Calculated properties

crystal	space group	case	functional	remark	result
alpha-cristobalite SiO₂ (101) surface carrying 4.9 × 10¹⁴ single silanols/cm²	-	band of the bend of OH bonded to Hf and Si (one mode per cell) at the reacting site after the step O-HfCl3* + H → O-HfCl2* + HCl (earlier: HfCl4 binds at O-H and loses Cl as HCl), 1.6 nm² surface cell	rev-vdW-DF2	not checked against measurements; the product may have lower forms	infrared intensity (per cell, field normal to the surface) 97 km/mol
(0001)-oriented beta-Si₃N₄ with surface concentrations of 6.0 NH₂/nm2 and 6.0 NH/nm2	-	reaction N-SiH(NMe2)2* + NH3 + NH3 → N-SiH(NH2)(NMe2)* + HNMe2 + NH3 (co-reactant's ligand exchange; following N-H* + SiH(NMe2)3 → N-SiH(NMe2)2* + HNMe2; the grafted Si is bonded to one NH of the surface), cell area 1.50 nm²	HSE06-D3(BJ)//r²SCAN+rVV10	-	theoretical gap of the thin slab with its surface states (before the step) 4.16 eV; highest occupied level of the slab (before the step, relative to vacuum) -5.01 eV; lowest unoccupied level of the slab (before the step, relative to vacuum) -0.84 eV; theoretical gap of the thin slab with its surface states (at the transition state) 3.75 eV; theoretical gap of the thin slab with its surface states (after the step, with any gaseous product gone) 4.35 eV; highest occupied level of the slab (after the step, with any gaseous product gone, relative to vacuum) -5.30 eV
O dangling bond (backed by one Si) with added H near the interface of SiO2 on Si(001) under 1.5% biaxial tension	-	at a depth of 5.4 Å in amorphous SiO₂ from interface 1	HISS	one site in one model; a lower structure may be missing; the same calculation in HSE06 missed its lab check	passivation reaction energy (negative if exothermic) exchanging atoms with H2 molecules (Fermi level at mid-gap of Si) -2.66 eV
4H-SiC	P63mc	O on C's site next to Si on C's site, in its lowest form at each charge	r²SCAN	not checked against measurements	relaxation volume (charge 0) 17.3 Å³; slope of the formation energy with tensile biaxial strain in the (001) plane (charge 0) -396 meV/%; slope of the formation energy with tensile strain under uniaxial stress along [100] (charge 0, minimum over orientations) -245 meV/%; slope of the formation energy with tensile strain under uniaxial stress along [100] (charge 0, maximum over orientations) 4 meV/%
gas-phase abstraction reaction of Ta(CH₃)₃Cl₂ with CF₃ to give Ta(CH₂)(CH₃)₂Cl₂ and CHF₃	-	-	transition-state theory with Eckart tunneling on ωB97M-V//ωB97X-D3(BJ)	not checked against measurements	log10 of the rate constant in cm³ molecule⁻¹ s⁻¹ (100 °C, high-pressure limit) -17.1; log10 of the rate constant in cm³ molecule⁻¹ s⁻¹ (200 °C, high-pressure limit) -16.6; log10 of the rate constant in cm³ molecule⁻¹ s⁻¹ (300 °C, high-pressure limit) -16.2; log10 of the rate constant in cm³ molecule⁻¹ s⁻¹ (400 °C, high-pressure limit) -15.8
Ru(cymene)(chd) adsorbed on Ru(10-15) precovered with 5.9 O per nm²	-	1.69 nm² cell, chd: 1,3-cyclohexadiene, cymene: p-cymene	RPBE//rev-vdW-DF2	the same calculation in rev-vdW-DF2 missed its lab check on clean surfaces; the layer rearranges into a higher form than its reference, and a lower one may exist; an adsorbate's ring lies on the surface, and has nearly left its metal; an adsorbed state may be short-lived; it may split as it lands; the search may have missed a lower arrangement of the layer	adsorption energy (negative if bound) 0.84 eV
gas-phase dissociative electron attachment e⁻ + MgPhCl → MgPh⁻ + Cl	-	-	CCSD(T)//ωB97X-D3(BJ)	not checked against measurements	thermochemical threshold energy at 0 K 3.65 eV
reaction cyclo[CH(Si)CHCHCHCH]* → (Cp)* + Si* on Ni/Si-terminated NiSi(010) (axes b < a < c)	-	-	harmonic transition-state theory on r²SCAN+rVV10//rev-vdW-DF2	the same calculation in rev-vdW-DF2 missed its lab check on barriers	log10 of the forward rate constant in s⁻¹ (200 °C) 7.5; log10 of the forward rate constant in s⁻¹ (300 °C) 8.6; log10 of the forward rate constant in s⁻¹ (400 °C) 9.4; log10 of the backward rate constant in s⁻¹ (300 °C, per site at unit coverages) 5.3
layered hexagonal Al₀.₇₅Sc₀.₂₅N, held flat, with Zr substituted on 6.25% of cation sites and 2.08% of cation sites left vacant for charge compensation	-	lattice-matched in plane to wurtzite (0001), biaxially strained by -3%, one SQS supercell (Al₃₂Sc₁₂Zr₃N₄₈)	r²SCAN+rVV10	-	volume per cation site 20.61 Å³; c/a ratio 1.484; mean in-plane stress (positive if tensile) -37.8 GPa
gaseous W(NtBu)2(NMe2)	-	name: bis(tert-butylimido)(dimethylamido)tungsten	G0W0@ωB97X-D3(BJ)//ωB97X-D3(BJ)	not checked against measurements	binding energy of occupied level 19 (counted from the highest, with levels of like energy grouped) 17.3 eV; binding energy of occupied level 20 (counted from the highest, with levels of like energy grouped) 17.6 eV; binding energy of occupied level 21 (counted from the highest, with levels of like energy grouped) 20.2 eV; binding energy of occupied level 22 (counted from the highest, with levels of like energy grouped) 22.1 eV; binding energy of occupied level 23 (counted from the highest, with levels of like energy grouped) 22.5 eV; binding energy of occupied level 24 (counted from the highest, with levels of like energy grouped) 22.9 eV
monoclinic HfO₂(001) hydroxylated to 7.6 bridged OH groups/nm²	-	surface O atom (bonded to 2 Hf, and to Zr of the adsorbate; 0.1 Å below the adsorbate-free surface's top heavy atom) beside reacted Zr(NMe2)4 (turned into C8H26N4Zr (with H2 from the slab, on O)), adsorbate coverage of 0.95 per nm²	r²SCAN ΔSCF on r²SCAN+rVV10 geometries	its lab check passed, but had no case like this; other products may be lower	core-level O 1s binding energy (from the vacuum level of the adsorbate-free surface, calibrated to one measured line) 535.36 eV; core-level O 1s binding-energy shift (relative to the substrate's own line) 0.06 eV; initial-state part of the O 1s shift (relative to the substrate's own line) 0.08 eV; final-state (screening) part of the O 1s shift (relative to the substrate's own line) -0.02 eV
RhSi	Pnma	Ag migration by the vacancy mechanism, on Rh's site, paired with a vacancy of Rh, axes b < a < c	r²SCAN	-	Bader charge of Ag (in the lowest state) -0.19 e; magnetic moment of Ag (in the lowest state) 0 μB; relaxation volume (in the lowest state) -1.4 Å³; shortest Ag-Si distance (in the lowest state) 2.47 Å; shortest Ag-Rh distance (in the lowest state) 2.82 Å
clean Rh(111)	-	Cl atom (bonded to 3 Rh of the surface; one of 2 alike) of reacted MoOCl4 (split into Cl2MoO (on Rh) and 2 × Cl (on Rh)), adsorbate coverage of 1.01 per nm²	PBEsol ΔSCF on r²SCAN+rVV10 geometries	not checked against measurements; other products may be lower	core-level Cl 2p3/2 binding-energy shift (relative to Cl bonded to Mo in gaseous MoOCl4, after adding the adsorbate-free surface's work function) -1.81 eV
clean Si(001)-(2×1) surface	-	reaction H2O(g) → OH* + H* (dissociative adsorption) at facing atoms of two dimer rows (bare Si and bare Si), cell area 2.36 nm²	transition-state theory on rev-vdW-DF2//r²SCAN+rVV10	r2SCAN+rVV10 missed its lab check on barriers; a state with two lone dangling bonds may have a lower, spin-polarized form	log10 of the rate of crossing the barrier in s⁻¹ (from the gas at 1 Torr, per free site, 400 °C) 3.8; log10 of the rate of crossing the barrier in s⁻¹ (from the gas at 1 Torr, per free site, 600 °C) 3.5; log10 of the rate of crossing the barrier in s⁻¹ (from the gas at 1 Torr, per free site, 800 °C) 3.4; log10 of the rate of crossing the barrier in s⁻¹ (from the gas at 1 Torr, per free site, 1000 °C) 3.4; log10 of the rate constant of crossing the barrier in s⁻¹ (from the adsorbed state, 400 °C) 8.8; log10 of the rate constant of crossing the barrier in s⁻¹ (from the adsorbed state, 600 °C) 9.8
amorphous oxide of In and Ga in the atomic ratio 2:1	-	O atom (bonded to 3 In and 1 Ga; 3.85 Å from the defect) at an O vacancy holding two H (charge +2; as one H on metal and a hydroxyl; the missing O was bonded to 4 In; nearest metals In at 2.1 Å, In at 2.2 Å, In at 2.5 Å, In at 2.6 Å and Ga at 3.6 Å)	HSE06 on r²SCAN geometries	such values missed their lab check; a learned potential made the glass	quadrupole coupling C_Q of ¹⁷O -3.16 MHz
diffusion of the pair of substitutional Al and a vacancy on Si sites along the (113) twin boundary in C54 TiSi2	-	with a the shortest axis and c the longest	PBEsol	not checked against measurements; may depend on the cell's width	migration barrier (along [1-10]) 1.46 eV; migration barrier (in the plane, perpendicular to [1-10]) 2.46 eV; migration barrier in the easiest direction minus the bulk's 0.66 eV; migration barrier in the easiest direction minus the bulk's, plus the segregation energy -1.95 eV
zircon-type HfSiO₄	-	defect pair of oxygen-site fluorine and antisite silicon on the hafnium sublattice, 0 charge state, S = 1/2, symmetry close to C1	HSE06	-	net spin on all the F atoms 0.04 electrons; net spin on all the Hf atoms 0.01 electrons; net spin on all the O atoms 0.31 electrons; net spin on all the Si atoms 0.64 electrons
adsorbed CH₃N(CH₂)CH₂CH₂N(CH₃)CH₃ on Al-terminated Ni₂Al₃(10-11)	-	-	optB88-vdW//rev-vdW-DF2	the same calculation in rev-vdW-DF2 missed its lab check	formation energy (against CH4(g), NH3(g) and H2(g)) 3.87 eV
w-AlN	-	defect pair of aluminum-site silicon and a nitrogen-site vacancy, charge -3, spin 1/2, about Cs symmetry, nucleus: N with 3 Al at 1.80 to 1.82 Å, 2.66 Å from the atom with the most spin, mean of 2 alike	PBEsol on HSE06 geometries	-	isotropic ¹⁴N hyperfine coupling a 23.1 MHz; axial ¹⁴N hyperfine coupling b (A∥ = a + 2b) 4.50 MHz; net spin on the atom (in its Voronoi cell) 0.098 electrons
WCl5 adsorbed on Si-terminated tetragonal WSi2(112) precovered with 4.8 CH3 per nm²	-	1.24 nm² cell	r²SCAN+rVV10//rev-vdW-DF2	the same calculation in rev-vdW-DF2 missed its lab check on clean surfaces; an adsorbed state may be short-lived; it binds differently on the clean surface	change in adsorption energy from the clean surface (positive if weaker) 2.49 eV
amorphous oxide of In and Ga in the atomic ratio 1:1	-	O atom (bonded to 2 In and 1 Ga; 3.28 Å from the defect) at an O vacancy (charge +2; the missing O was bonded to 3 In and 1 Ga; nearest metals In at 2.0 Å, In at 2.1 Å, Ga at 2.3 Å, In at 2.5 Å and Ga at 3.3 Å)	HSE06 on r²SCAN geometries	such values missed their lab check; a learned potential made the glass	quadrupole coupling C_Q of ¹⁷O 2.52 MHz
Zr₂Al₂O₇ in non-crystalline form	-	reaction Zr-O + HBr → Zr-Br + H-O of one molecule with one Zr-O bond, at one 2.11 Å bond picked as typical, with the attacked Zr bonded to 7 O, and the leaving O to 1 Al and 2 Zr at angles of 107° and 115° to the bond, before the molecule comes	r²SCAN+rVV10	a learned potential made the glass	Bader charge of the attacked Zr 2.68 e; Bader charge of the leaving O -1.46 e
monoclinic ZrO₂	P2₁/c, no. 14	defect pair of oxygen-site carbon and zirconium-site niobium, charge 0, spin 1/2, on the O site with 4 Zr at a mean 2.21 Å, about C1 symmetry, nucleus: Zr with 6 O at 2.04 to 2.29 Å and 1 C at 2.38 Å, 2.38 Å from the atom with the most spin	PBEsol on HSE06 geometries	hardly checked against measurements for such a metal; this charge is never the stable one; the isotropic part is numerically unsure by about 3 MHz; the isotropic part lacks core polarization	isotropic ⁹¹Zr hyperfine coupling a -38.1 MHz
amorphous In-Ga-Zn oxide (In:Ga:Zn = 2:2:1)	-	O atom (neighbours Ga at 1.80 Å (which has 4 O), Ga at 1.88 Å (4 O), In at 2.14 Å (5 O)), defect-free, quenched sample 6, 1 eV broadening, energy scale calibrated to ZnO's measured peak	LAK with a full core hole on r²SCAN geometries	such values missed their lab check; a learned potential made the glass	onset of the O K-edge absorption (where the cross-section reaches 0.25 Mb) 532.41 eV; centroid of the O K-edge absorption (over 528 to 548 eV) 538.75 eV; peak energy of the O K-edge absorption (1st of 3 peaks) 535.9 eV; peak energy of the O K-edge absorption (2nd of 3 peaks) 538.1 eV; peak energy of the O K-edge absorption (3rd of 3 peaks) 543.2 eV
amorphous In-Ga-Zn-O (In:Ga:Zn = 1:3:6)	-	O atom (bonded to 1 Ga and 2 Zn; 3.36 Å from the defect) at an O vacancy (charge 0; the missing O was bonded to 4 Zn; nearest metals Zn at 1.6 Å, Zn at 1.8 Å, Zn at 1.9 Å, Zn at 2.6 Å and Ga at 3.5 Å)	r²SCAN	not checked against measurements; a learned potential made the glass; with the core hole its sign may differ	initial-state O 1s binding-energy shift (relative to its element's mean in the defect-free film) -0.45 eV; initial-state O 1s binding-energy shift (relative to the same atom without the defect) 0.01 eV
Hf atom dissolved interstitially in amorphous Ta₄₀W₃₅Si₂₅	-	initially placed in the largest voids and relaxed, averaged over sites	r²SCAN	this method missed its lab check; a learned potential made the glass; some hops don't start from their lowest state; single hops understate the barrier to diffusion	barrier of the easiest single hop 1.64 eV; solution energy at the easiest hop's saddle (against bulk Hf) 3.27 eV
hydroxylated SnO₂(110) surface of rutile carrying 4.7 terminal plus 4.7 bridging OH per nm²	-	N atom (in H3N2; bonded to H and N, and to Sn of the surface; accepting 2 H bonds from O) of the adsorbed product of the step OH* + N2H4 → NHNH2* + H2O, adsorbate coverage of 0.78 per nm²	r²SCAN ΔSCF on r²SCAN+rVV10 geometries	its lab check passed, but had no case like this; the product may have lower forms	core-level N 1s binding energy (from the vacuum level of the adsorbate-free surface, calibrated to one measured line) 404.08 eV
a-Al₂O₃ on a-In₃GaZn₂O₈	-	Ga atom (bonded to 4 O at 1.86 to 1.89 Å; 2.9 Å from the defect's centre; 1.2 Å into the amorphous In3GaZn2O8 from the interface) at an O vacancy (charge +2; 1.1 Å into the amorphous In3GaZn2O8 from the interface) in a stack	r²SCAN ΔSCF on HSE06 geometries	atoms' shifts narrowly missed their lab check; one small model of the interface; includes a wider rearrangement of the stack	core-level Ga 2p binding-energy shift (relative to the same atom without the defect) 0.65 eV
W/o-ZrO₂/W stack in short circuit ((001)-oriented Pca2_1 film, (110)-oriented metal)	-	8 cation planes thick, bcc W strained to fit the film, abrupt single-domain model, polarization counted from cubic fluorite, with 1/2 N added for each outermost cation at its top interface	PBEsol on r²SCAN+rVV10 geometries	not checked against measurements	difference between the polarities in the two interfaces' mean electron barrier (polarized up minus down) -0.16 eV; energy difference between the polarities (polarized up minus down) 0.03 J/m²
one Hf atom on free-standing monolayer 1H-TaS2 with O in place of one S of the upper face	-	-	r²SCAN+rVV10 on rev-vdW-DF2 geometries	not checked against measurements; noisy, as this method makes the sheet falsely magnetic	barrier to pass through the sheet from where it lands (from above) 3.35 eV; barrier to pass through the sheet from where it lands (from below) 2.89 eV
interstitial O atom in the vicinity of the a-ZrO₂/a-Al₂O₃ interface	-	located 4.3 Å inside the amorphous ZrO₂ layer from interface 1, coordinated by 1 O + 2 Zr at charge +2 and by 3 Zr at charge -2	r²SCAN	one site in one model; a metastable level in HSE06; the glass itself may hold the carrier; includes a wider rearrangement of the stack; the defect moves or rebonds away from this site; its depth differs with its charge; the same calculation in HSE06 missed its lab check	transition level above valence band of amorphous ZrO2 (+2/+1) 0.29 eV
amorphous InGaZnO4 of low density (5.53 g/cm³)	-	metal atom (of those within 4 Å) whose 1s level changes most at an O vacancy (charge +2)	HSE06 ΔSCF on r²SCAN geometries	not checked against measurements; a learned potential made the glass; some sites include a lasting rearrangement of the glass	scatter (1σ) of the core-level Zn 2p binding-energy shift (over 9 sites where that is Zn) 0.42 eV